DFT results

ZnInGaO4 in R3m, no. 160, Gd-on-In substitution (Gd_In), ordered host, defect in charge state 0
functional: r2SCAN
distance of the gadolinium atom from its nominal lattice position: 0.17 Å